Relaxed structures from a DFT study of Cu on Zn's site next to interstitial Li in ZnO (P63mc)

They can include metastable forms, forms that only their symmetry keeps from distorting, and reference structures, such as a clean host or a free molecule. Many lattices were held, and may come from another functional. Learned potentials proposed many of the starting structures, and made any amorphous part.

A supercell with the defect (1 Cu, 1 Li, 36 O and 35 Zn atoms, charge +1, net moment 1 μB), relaxed in HSE06:
73
Lattice="1.6177 -8.4059 -5.2115 -1.6177 8.4059 -5.2115 9.7063 0 -5.2115" pbc="T T T"
O 8.107 -0.958 -13.632
Zn 9.752 -1.898 -13.073
Zn 8.101 0.909 -13.036
O 8.085 -4.676 -11.07
O 9.789 -1.921 -11.094
O 6.417 3.844 -11.091
O 8.069 6.562 -11.086
O 6.471 -1.853 -11.029
O 4.974 0.934 -11.016
O 8.034 0.853 -11.005
Cu 6.575 2.02 -10.714
Zn 6.456 -3.749 -10.454
Zn 8.197 -1.064 -10.509
Zn 4.76 -0.999 -10.538
Zn 9.727 -3.785 -10.45
Zn 1.593 -0.924 -10.439
Zn 3.303 1.867 -10.421
Zn 4.803 4.706 -10.385
Zn 8.085 4.707 -10.441
Li 6.481 0.114 -9.27
O 3.254 -3.703 -8.46
O 6.45 -3.734 -8.474
O 9.696 -3.702 -8.471
O 1.65 -0.931 -8.464
O 4.939 -0.854 -8.516
O 8.011 -0.873 -8.498
O 6.498 1.795 -8.451
O 8.088 4.643 -8.471
O 1.596 4.668 -8.474
O 8.108 -6.527 -8.415
O -0.008 1.866 -8.424
O 3.221 1.882 -8.446
O 4.852 4.655 -8.421
Zn 8.08 -4.631 -7.876
Zn 3.297 -1.827 -7.857
Zn 9.667 -1.831 -7.856
Zn 6.476 3.681 -7.853
Zn 1.578 6.527 -7.862
Zn 6.488 -7.471 -7.814
Zn 4.846 -4.673 -7.82
Zn 1.642 -4.647 -7.833
Zn 6.464 -1.93 -7.763
Zn 1.614 0.933 -7.821
Zn -0.021 3.746 -7.832
Zn 3.205 3.751 -7.821
Zn 4.861 6.523 -7.81
Zn 4.801 1.015 -7.735
Zn 8.177 1.003 -7.727
O 1.642 -4.688 -5.857
O 3.279 -1.859 -5.875
O -0.047 3.706 -5.85
O 1.557 6.502 -5.878
O 3.291 -7.466 -5.834
O 4.864 -4.678 -5.844
O 6.464 -1.84 -5.816
O 1.603 0.933 -5.842
O 8.119 0.946 -5.783
O 4.847 0.954 -5.789
O 3.21 3.736 -5.845
Zn 1.676 -6.534 -5.188
Zn 3.244 -3.731 -5.242
Zn 1.663 -0.937 -5.238
Zn 4.851 -0.913 -5.176
Zn 8.088 -0.928 -5.188
Zn -0.018 1.843 -5.206
Zn 3.209 1.88 -5.191
Zn 6.484 1.879 -5.191
Zn 1.578 4.636 -5.223
O 1.593 -0.921 -3.261
O 4.849 -0.941 -3.196
O 0.041 1.883 -3.235
O 3.257 1.865 -3.217
Zn 1.644 0.933 -2.6

A supercell with the defect (1 Cu, 1 Li, 36 O and 35 Zn atoms, charge +1, net moment 1 μB), relaxed in PBEsol:
73
Lattice="1.6177 -8.4059 -5.2115 -1.6177 8.4059 -5.2115 9.7063 0 -5.2115" pbc="T T T"
O 8.104 -0.956 -13.632
Zn 9.75 -1.896 -13.074
Zn 8.092 0.913 -13.028
O 8.087 -4.672 -11.075
O 9.8 -1.93 -11.096
O 6.411 3.879 -11.102
O 8.067 6.555 -11.083
O 6.468 -1.855 -11.026
O 8.04 0.837 -11.003
O 4.986 0.928 -11.008
Cu 6.607 2.064 -10.765
Zn 6.458 -3.753 -10.453
Zn 8.207 -1.083 -10.504
Zn 4.748 -1.011 -10.536
Zn 9.729 -3.793 -10.447
Zn 1.588 -0.925 -10.434
Zn 3.32 1.861 -10.421
Zn 4.794 4.719 -10.383
Zn 8.086 4.701 -10.434
Li 6.478 0.159 -9.34
O 3.251 -3.704 -8.456
O 6.447 -3.732 -8.476
O 9.697 -3.706 -8.47
O 1.649 -0.929 -8.462
O 4.928 -0.855 -8.52
O 8.016 -0.875 -8.5
O 8.087 4.644 -8.47
O 1.597 4.665 -8.473
O 8.105 -6.53 -8.439
O 6.496 1.798 -8.429
O -0.01 1.865 -8.418
O 3.22 1.881 -8.448
O 4.852 4.659 -8.423
Zn 8.078 -4.637 -7.882
Zn 3.299 -1.825 -7.853
Zn 9.66 -1.832 -7.852
Zn 6.474 3.675 -7.86
Zn 1.577 6.526 -7.863
Zn 6.496 -7.47 -7.8
Zn 4.845 -4.672 -7.817
Zn 1.639 -4.649 -7.828
Zn 6.461 -1.92 -7.772
Zn 1.615 0.934 -7.814
Zn -0.02 3.746 -7.828
Zn 3.208 3.748 -7.82
Zn 4.86 6.525 -7.804
Zn 4.802 1.014 -7.733
Zn 8.172 1.002 -7.726
O 1.647 -4.695 -5.855
O 3.277 -1.862 -5.872
O 1.548 6.495 -5.881
O 3.301 -7.468 -5.83
O 4.868 -4.683 -5.842
O 6.457 -1.832 -5.823
O 1.597 0.936 -5.835
O 8.128 0.942 -5.781
O 4.841 0.954 -5.787
O -0.045 3.705 -5.848
O 3.211 3.733 -5.844
Zn 1.682 -6.54 -5.18
Zn 3.245 -3.733 -5.239
Zn 1.666 -0.935 -5.231
Zn 4.848 -0.91 -5.171
Zn 8.084 -0.931 -5.186
Zn -0.032 1.841 -5.202
Zn 3.206 1.88 -5.182
Zn 6.486 1.877 -5.21
Zn 1.579 4.63 -5.216
O 1.589 -0.923 -3.257
O 4.847 -0.94 -3.193
O 0.042 1.882 -3.234
O 3.261 1.863 -3.21
Zn 1.644 0.931 -2.595

A supercell with the defect (1 Cu, 1 Li, 36 O and 35 Zn atoms, charge +1, net moment 1 μB), relaxed in RPBE:
73
Lattice="1.6177 -8.4059 -5.2115 -1.6177 8.4059 -5.2115 9.7063 0 -5.2115" pbc="T T T"
O 8.104 -0.961 -13.624
Zn 9.756 -1.9 -13.082
Zn 8.097 0.905 -13.006
O 8.079 -4.673 -11.082
O 9.822 -1.948 -11.103
O 6.385 3.902 -11.091
O 8.058 6.562 -11.084
O 6.461 -1.844 -11.009
O 8.049 0.807 -10.981
O 5.017 0.928 -10.985
Cu 6.677 2.101 -10.732
Zn 6.449 -3.749 -10.459
Zn 8.226 -1.122 -10.495
Zn 4.718 -1.014 -10.545
Zn 9.728 -3.81 -10.444
Zn 1.58 -0.923 -10.434
Zn 3.348 1.856 -10.422
Zn 4.764 4.736 -10.37
Zn 8.078 4.707 -10.44
Li 6.475 0.144 -9.415
O 3.248 -3.699 -8.456
O 6.439 -3.728 -8.48
O 9.687 -3.703 -8.466
O 1.654 -0.929 -8.462
O 8.006 -0.873 -8.501
O 4.929 -0.844 -8.53
O 6.51 1.806 -8.493
O 8.084 4.639 -8.473
O 1.587 4.662 -8.48
O 8.114 -6.529 -8.42
O -0.011 1.858 -8.414
O 3.227 1.884 -8.448
O 4.845 4.662 -8.409
Zn 8.065 -4.632 -7.874
Zn 3.31 -1.817 -7.857
Zn 9.649 -1.826 -7.853
Zn 6.469 3.674 -7.866
Zn 1.567 6.524 -7.874
Zn 6.503 -7.467 -7.77
Zn 4.84 -4.673 -7.819
Zn 1.637 -4.649 -7.83
Zn 6.451 -1.914 -7.771
Zn 1.624 0.935 -7.817
Zn -0.03 3.743 -7.832
Zn 3.197 3.75 -7.819
Zn 4.856 6.53 -7.789
Zn 4.823 1.021 -7.749
Zn 8.167 0.999 -7.735
O 1.645 -4.706 -5.856
O 3.288 -1.861 -5.875
O -0.062 3.691 -5.851
O 1.526 6.479 -5.89
O 3.318 -7.467 -5.828
O 4.861 -4.688 -5.843
O 6.449 -1.819 -5.82
O 1.607 0.935 -5.837
O 8.127 0.947 -5.785
O 4.856 0.966 -5.798
O 3.201 3.734 -5.843
Zn 1.693 -6.551 -5.18
Zn 3.24 -3.734 -5.248
Zn 1.675 -0.935 -5.235
Zn 4.844 -0.892 -5.161
Zn 8.076 -0.925 -5.179
Zn -0.026 1.827 -5.199
Zn 3.215 1.88 -5.183
Zn 6.494 1.883 -5.192
Zn 1.562 4.618 -5.215
O 1.579 -0.92 -3.261
O 4.842 -0.936 -3.182
O 0.049 1.88 -3.232
O 3.274 1.859 -3.209
Zn 1.652 0.932 -2.593

A supercell with the defect (1 Cu, 1 Li, 36 O and 35 Zn atoms, charge +1, net moment 1 μB), relaxed in r2SCAN:
73
Lattice="1.6177 -8.4059 -5.2115 -1.6177 8.4059 -5.2115 9.7063 0 -5.2115" pbc="T T T"
O 8.106 -0.959 -13.63
Zn 9.754 -1.899 -13.076
Zn 8.099 0.907 -13.03
O 8.084 -4.675 -11.073
O 9.8 -1.931 -11.098
O 6.406 3.87 -11.094
O 8.065 6.56 -11.086
O 6.466 -1.853 -11.024
O 8.036 0.833 -10.999
O 4.992 0.931 -11.004
Cu 6.613 2.056 -10.746
Zn 6.454 -3.752 -10.454
Zn 8.206 -1.088 -10.505
Zn 4.745 -1.008 -10.539
Zn 9.729 -3.796 -10.448
Zn 1.588 -0.923 -10.436
Zn 3.32 1.863 -10.42
Zn 4.79 4.718 -10.378
Zn 8.084 4.707 -10.439
Li 6.475 0.14 -9.335
O 3.25 -3.702 -8.458
O 6.446 -3.731 -8.475
O 9.695 -3.703 -8.469
O 1.651 -0.929 -8.463
O 4.933 -0.852 -8.521
O 8.01 -0.874 -8.501
O 6.502 1.799 -8.451
O 8.087 4.642 -8.472
O 1.596 4.666 -8.475
O 8.111 -6.528 -8.421
O -0.008 1.865 -8.419
O 3.224 1.884 -8.447
O 4.852 4.659 -8.417
Zn 8.075 -4.63 -7.879
Zn 3.301 -1.824 -7.855
Zn 9.659 -1.829 -7.856
Zn 6.474 3.677 -7.858
Zn 1.575 6.527 -7.866
Zn 6.494 -7.468 -7.8
Zn 4.843 -4.671 -7.819
Zn 1.639 -4.649 -7.832
Zn 6.459 -1.922 -7.766
Zn 1.619 0.936 -7.818
Zn -0.022 3.747 -7.83
Zn 3.205 3.751 -7.818
Zn 4.859 6.526 -7.803
Zn 4.808 1.018 -7.736
Zn 8.173 1 -7.727
O 1.645 -4.696 -5.857
O 3.281 -1.861 -5.874
O 1.546 6.494 -5.883
O 3.301 -7.466 -5.831
O 4.865 -4.681 -5.844
O 6.458 -1.832 -5.818
O 1.601 0.933 -5.839
O 8.124 0.945 -5.781
O 4.847 0.957 -5.789
O -0.052 3.699 -5.849
O 3.207 3.733 -5.843
Zn 1.683 -6.54 -5.184
Zn 3.243 -3.734 -5.243
Zn 1.666 -0.938 -5.235
Zn 4.849 -0.907 -5.17
Zn 8.085 -0.929 -5.185
Zn -0.026 1.834 -5.203
Zn 3.208 1.878 -5.185
Zn 6.487 1.878 -5.195
Zn 1.572 4.63 -5.219
O 1.588 -0.921 -3.26
O 4.847 -0.939 -3.191
O 0.042 1.881 -3.234
O 3.263 1.864 -3.211
Zn 1.646 0.933 -2.597
